DFT results

Calculations on Al3P2As in P63mc with TM (remark: doubtful: it includes the strain energy of another functional's geometry) yield an E_f of -0.48 eV/atom.

With MACE-MPA-0 (machine-learned potential), we obtain for HfPtSi in P-62m an E_f of -1.03 eV/atom.

With rSCAN, we obtain for TaRh2Ru in P4/mmm (remark: doubtful: it includes the strain energy of another functional's geometry) an E_f of -0.49 eV/atom.

Calculations on Ca2Pd2Cu in Immm with rev-vdW-DF2 (remark: doubtful: it includes the strain energy of another functional's geometry) yield an E_f of -0.56 eV/atom.

Calculations on SnMoS3Te in P3m1 with r2SCAN+rVV10 yield an E_f of -0.43 eV/atom.

With RPA@r2SCAN, we obtain for MoPd2 in R-3m an E_f of -0.01 eV/atom.

Calculations on P2SSe2 in R-3m with r2SCAN+D3(BJ) yield an E_f of 0.04 eV/atom.

With HSE06, we obtain for Hf4GaGeC2 in P-6m2 (remark: doubtful: it includes the strain energy of another functional's geometry) an E_f of -0.88 eV/atom.